First-principles data

| Formula | Symmetry | Case | Theory | Remark | ZPL (e⁻ capture at q = +3) [eV] | Relaxation energy for electron capture in charge state +3 [eV] | Average phonon energy for electron capture in charge state +3 [meV] | Lower bound on the Huang–Rhys factor S for electron capture in charge state +3 | Classical activation energy for non-radiative electron capture by a centre of charge +3 [eV] | PL FWHM (300 K, electron capture, initial charge +3) [eV] |
|---|---|---|---|---|---|---|---|---|---|---|
| rutile GeO2 | P42/mnm | interstitial Ru | r2SCAN with HSE06 band edges | a lower state may be missing; an unsure finite-size correction | 2.46 | 0.87 | 68 | 12.8 | 0.72 | 0.62 |